{"compound": "YBiO2Te", "space_group": "I4mm", "method": "DFT (r2SCAN)", "mean electron mass [m_e]": 0.22}
{"compound": "Sr2GeCrO6", "space_group": "P-3m1", "method": "SevenNet-l3i5 (machine-learned potential)", "volume [Å³/atom]": 13.1}
{"compound": "LaAlO3 (lanthanum aluminium oxide)", "space_group": "I4/mcm", "system": "-1.5% [001] uniaxial strain", "method": "DFT (PBE)", "lowest optical phonon at the zone centre (negative if imaginary) [cm⁻¹]": -67.32}
{"compound": "VAuC2O6", "space_group": "R-3", "method": "DFT (LDA)", "remark": "doubtful", "largest spin moment on one atom [μB]": 1.802}
{"compound": "rock-salt scandium monophosphide", "space_group": "Fm-3m", "method": "MACE-MPA-0 (machine-learned potential)", "shear modulus (Hill average) [GPa]": 73.77, "Young's modulus (Hill average) [GPa]": 178.2, "elastic constant C11 [GPa]": 239.6, "elastic constant C12 [GPa]": 32.59, "elastic constant C44 [GPa]": 58.65, "Poisson's ratio (Hill average)": 0.208}
{"compound": "ScLiBa2O4", "space_group": "P4/mmm", "system": "(001) plane strained biaxially by -1%", "method": "DFT (PBEsol)", "mean electron mass [m_e]": 0.51}
{"compound": "w-BN", "space_group": "P63mc", "system": "+1.2% uniaxial strain along [1-100]", "method": "revPBE", "hole mass (harmonic mean over directions) [m_e]": 0.696, "energy relative to the unstrained cell [meV/atom]": 2.306, "uniaxial stress, positive in tension [GPa]": 10.38}
{"compound": "BiAsO4 (bismuth orthoarsenate)", "space_group": "I-4", "method": "DFT (PBEsol)", "calculated band gap [eV]": 3.31}
{"compound": "GaInNAs", "space_group": "R3m", "system": "(0001) plane strained biaxially by -1.2%", "method": "PET-MAD-S 1.6 (machine-learned potential)", "volume [Å³/atom]": 18.7}
{"compound": "ScPb2NbO6", "space_group": "Pmm2", "method": "DFT (r2SCAN)", "remark": "doubtful", "mean electron mass [m_e]": 0.99}
{"compound": "In2Ag", "space_group": "P6/mmm", "method": "LAK", "mean Fermi velocity [10⁵ m/s]": 11.54}
{"compound": "ordered W0.5Mo0.5O3", "space_group": "P2_1", "system": "(001) plane strained biaxially by +1.6%", "method": "DFT (PBEsol)", "volume [Å³/atom]": 13.8}